Simulation summary

Task: estimate the PBEsol on HSE06 geometries result for an Ir_Al center in wurtzite AlN in P63mc (charge -1, spin 3/2, about C3v symmetry, nucleus: Ir with 4 N at 2.10 to 2.14 Å, part of the defect and with the most spin) (remark: transition-metal guests' couplings missed their lab check; the orbital term is left out, and may be large; the isotropic part lacks core polarization).
Answer: anisotropic ¹⁹³Ir hyperfine constant b (A∥ = a + 2b) 1.22 MHz

Q: What does DD-PBE0 on HSE06 geometries give for interstitial Ir in alpha-quartz SiO2 in P3221 (charge 0, spin 1/2, about C1 symmetry, nucleus: Ir with 2 O at 1.97 to 2.11 Å and 1 Si at 2.25 Å, part of the defect and with the most spin) (remark: transition-metal guests' couplings missed their lab check; the orbital term is left out, and may be large; the isotropic part lacks core polarization)?
A: The anisotropic ¹⁹³Ir hyperfine constant b (A∥ = a + 2b) is -12.4 MHz.